{"compound": "gas-phase dissociative ionization e⁻ + GeF4(NMe3) → GeF3(NMe3)⁺ + F + 2 e⁻", "method": "PBE0-D3(BJ)//ωB97X-D3(BJ)", "remark": "not checked against measurements", "thermochemical threshold energy at 0 K [eV]": 11.43}
{"compound": "gas-phase dissociative electron attachment e⁻ + Htriaz → (CH3)2CHNN⁻ (as loosely held pieces) + NHiPr", "system": "parent molecule: 1,3-diisopropyltriazene", "method": "ωB97M-V//ωB97X-D3(BJ)", "remark": "not checked against measurements", "thermochemical threshold energy at 0 K [eV]": 1.33}
{"compound": "reaction ScF₃(g) + e⁻ → ScF₂(g) + F⁻(g)", "method": "B2GP-PLYP-D3(BJ)//ωB97X-D3(BJ)", "remark": "not checked against measurements", "thermochemical threshold energy at 0 K [eV]": 3.44}
{"compound": "the gas-phase dissociative ionization e⁻ + NbF2Cl → NbF2 + Cl⁺ + 2 e⁻", "method": "ωB97M-V//ωB97X-D3(BJ)", "remark": "not checked against measurements", "thermochemical threshold energy at 0 K [eV]": 17.41}